Simulation summary

At the HSE06 + one-dimensional multiphonon theory level, the magnesium-lithium pair (MgGa–LiGa) in alpha-gallium mononitride (net spin 1 μB at charge 0 and 2 μB at charge -1, in a metastable form at charge -1) (remark: from an extrapolated curve; other routes probably dominate; such values missed their lab check badly, and real capture can be far faster) shows a direct multiphonon hole capture cross-section at 300 K, charge state -1 of 6.9e-23 cm², a direct multiphonon hole capture cross-section at 150 K, charge state -1 of 3.3e-24 cm², a direct multiphonon hole capture cross-section at 450 K, charge state -1 of 1.3e-21 cm², a hole capture coefficient Cp at 300 K by direct multiphonon capture, initial charge state -1 of 6.9e-16 cm³/s and an activation energy of the hole capture cross section near 300 K for charge state -1 of 0.16 eV.
According to binary-encounter-Bethe (BEB) theory on Hartree-Fock orbitals with an ωB97M-V threshold, gaseous GeH(OMe) (name: hydrido(methoxo)germanium) (remark: this method missed its lab check) has a peak value of the total electron ionisation cross-section Q_ion of 8.16 Å².
According to HSE06 on r2SCAN geometries, an H atom (neighbours Ga at 1.70 Å (which has 4 O), Zn at 1.72 Å (4 O); nearest O at 2.45 and 2.52 Å) at an O vacancy with one H 2.4 Å away (charge -1; as H on metal; the missing O was bonded to 3 Ga; the metals nearest to the vacant site are Ga at 1.5 Å, Ga at 1.7 Å, Ga at 2.1 Å, Ga at 3.1 Å and Zn at 3.4 Å) in amorphous Ga-Zn oxide (Ga:Zn = 5:1) (remark: such values missed their lab check, which had only other elements; a learned potential made the glass; metals trap two of the electrons; the sign means little, as η is near 1) has a ²H QCC (C_Q) of 0.045 MHz and an EFG tensor asymmetry of 0.90.
According to LDA, tetragonal (P42/nmc) ZrO2 with Al on 12.5% of the cation sites and compensating vacancies on 3.12% of the O sites (clamped to the polar phase's (111) plane at 0% biaxial strain, in its own lowest orientation, one quasi-random Zr28Al4O62 cell) (remark: not checked against measurements; the tetragonal cell is distorted, and is tetragonal only on average) has a shortest axis of the pseudocubic unit cell of 5.000 Å, an intermediate pseudocubic lattice parameter of 5.037 Å and a long-axis lattice parameter of the pseudocubic cell of 5.120 Å.
According to r2SCAN+rVV10, a (110) superlattice of rock-salt MgO and ZnO (1 and 1 cation planes in turn, stress-free, space group P4/mmm, pseudocubic axes a ≤ b) (remark: this method missed its lab check) has an a-axis soft-mode frequency of 198 1/cm, a frequency of the soft mode polarized along b of 198 1/cm, a soft TO mode frequency for E ∥ c of 269 1/cm, an a-axis soft-mode contribution normalized to the a-axis ionic dielectric constant of 0.18, a fractional soft-mode contribution to ε_ion along b of 0.18 and a soft-mode fraction of the ionic dielectric constant along c of 0.51.
At the G0W0@ωB97X-D3(BJ)//ωB97X-D3(BJ) level, gaseous AlH3(NMe3) (name: trihydrido(trimethylamine)aluminium) (remark: not checked against measurements) shows a binding energy of occupied level 8 counted down from the HOMO, degenerate levels counted once of 17.8 eV, a binding energy of occupied level 9 counted down from the HOMO, degenerate levels counted once of 21.0 eV, a binding energy of occupied level 10 counted down from the HOMO, degenerate levels counted once of 24.1 eV and a binding energy of occupied level 11 counted down from the HOMO, degenerate levels counted once of 30.0 eV.
According to r²SCAN, an O atom (bonded to 3 In and 1 Ga; to 4 In without the defect; 1.91 Å from the defect) at an O vacancy (charge +2; the missing O was bonded to 1 In and 2 Ga; nearest metals In at 2.3 Å, Ga at 2.3 Å, Ga at 2.4 Å, In at 2.9 Å and In at 3.4 Å) in amorphous oxide with a metal composition of In:Ga:Zn = 3:2:1 (remark: such values missed their lab check; a learned potential made the glass; includes a lasting rearrangement of the glass) has a ¹⁷O NMR quadrupolar coupling parameter C_Q of -2.52 MHz and an EFG tensor asymmetry of 0.74.
At the r²SCAN level, an O atom (bonded to 2 In and 2 Ga; 2.23 Å from the defect) at an O vacancy holding one H (charge -1; as H on metal; the missing O was bonded to 1 In and 3 Ga; nearest metals Ga at 1.4 Å, Ga at 2.0 Å, Ga at 2.3 Å, In at 3.1 Å and Ga at 3.3 Å) in amorphous In-Ga oxide (In:Ga = 1:2) (remark: not checked against measurements; a learned potential made the glass; metals trap two of the electrons, and in HSE06 such forms are almost never as stable as charge +1; without the cell's charged background, about 0.2 eV higher per unit of positive charge; with the core hole its sign may differ) shows an initial-state O 1s core-level binding energy shift relative to the O average in the defect-free film of 0.17 eV and an O 1s binding energy shift without final-state effects, relative to the same atom in the absence of the defect of 0.27 eV.
At the PBE0-D3(BJ) on r2SCAN+rVV10 geometries level, the reaction Nb-O + CH3OH → Nb-OCH3 + H-O of one molecule with one Nb-O bond in vitreous Nb2O5 (at one 3.39 Å bond picked for a low transition state, with the attacked Nb bonded to 5 O, and the leaving O to 2 Nb at angles of 113° and 134° to the bond) (remark: a learned potential made the glass) shows a calculated zone-centre energy gap of the cell prior to the molecule's arrival of 5.04 eV and a calculated zone-centre energy gap of the cell before the neighbouring molecule reacts of 4.94 eV.
At the rev-vdW-DF2 level, the decomposition of surface-bound MoOCl4 to surface-bound MoOCl3 and Cl on Si-terminated Mo3Si(110) bearing an Cl precoverage of 7.4 per nm² (1.35 nm² cell) (remark: this method missed its lab check on clean surfaces' barriers; the layer rearranges into a higher form than its reference, and a lower one may exist; any barrier to entering the layer is left out; only an estimate, as no saddle converged) shows a transition-state level on the energy profile, with the gas-phase reactant as zero of 0.07 eV.
According to HISS, technetium replacing titanium (TcTi) in tetragonal strontium titanium trioxide (net spin 2 μB at charge +1 and 3 μB at charge 0) (remark: depends on the cell's size; may include a distortion of the host itself; such values missed their lab check) has a Franck–Condon energy EFC in final charge state +1, from the ground-state geometry of initial charge state 0 of 1.06 eV, a HR factor, q = +1, starting at the q = 0 geometry of 20, an effective phonon energy at charge +1, +1/0 configuration coordinate of 44 meV, a Franck–Condon energy EFC in final charge state 0, from the ground-state geometry of initial charge state +1 of 1.09 eV, a HR factor, q = 0, starting at the q = +1 geometry of 21 and an effective phonon energy at charge 0, +1/0 configuration coordinate of 45 meV.
According to DD-PBE0 on HSE06 geometries, N on O's site next to N on O's site in alpha-quartz GeO2 [P3121] (charge -1, spin 1/2, about C1 symmetry, nucleus: Ge with 3 O at 1.74 to 1.77 Å and 1 N at 1.81 Å, 1.81 Å from the atom with the most spin) (remark: this charge is never the stable one; the isotropic part lacks core polarization) has an isotropic component of the germanium-73 hyperfine tensor of 23.6 MHz and a ⁷³Ge axial hyperfine parameter b (defined by A∥ = a + 2b) of 0.63 MHz.